Simulation summary

crystal, symmetry, theory, mean atomic volume [Å³ per atom]
ZnSnO3, C2/m, DFT-PBEsol, 12.2
trigonal Zn₃S₂Se, "P3m1, #156", DFT-PBEsol, 20.3